Crystal	Case	Method	Remark	Shortest cell edge in the pseudocubic setting [angstrom]	Intermediate pseudocubic lattice parameter [angstrom]	Longest pseudocubic lattice parameter [angstrom]
HfO₂ (polar orthorhombic Pca2₁) doped with La on 6.25% of the cation sublattice and charge-balanced by vacancies on 1.56% of O sites	+1% biaxial strain relative to the polar phase's (001) plane, lowest-energy orientation for this phase, one Hf₃₀La₂O₆₃ SQS cell	r2SCAN+rVV10	not checked against measurements	5.024	5.094	5.316
tetragonal P42/nmc ZrO₂ with Sr and Nb substituting 6.25% and 12.5% of the cations, respectively	0 GPa, Zr₂₆Nb₄Sr₂O₆₄ quasirandom supercell, single configuration	HSE	not checked against measurements; the tetragonal cell is distorted, and is tetragonal only on average	5.094	5.120	5.339
HfO₂ (polar orthorhombic Pca2₁) doped with La on 12.5% of the cation sublattice and charge-balanced by vacancies on 3.12% of O sites	-2% biaxial strain relative to the polar phase's (001) plane, lowest-energy orientation for this phase, one Hf₂₈La₄O₆₂ SQS cell	GGA-PBEsol	not checked against measurements	4.989	5.156	5.309
polar orthorhombic (Pca21) Hf0.5Zr0.5O2 with N on 3.12% of the anion sites and compensating vacancies on 1.56% of the O sites	clamped to the polar phase's (111) plane at +2% biaxial strain, in its own lowest orientation, one quasi-random Hf16Zr16O61N2 cell	r²SCAN	not checked against measurements	5.096	5.123	5.319